Crystal & Symmetry & Method & Remark & Electron mass in HSE06, in the heaviest direction [mₑ] \\
\hline
ZnGaPS & R3m, #160 & HSE & or more & 50 \\
KZn4As2P & P4/mmm, no. 123 & HSE & or more & 50 \\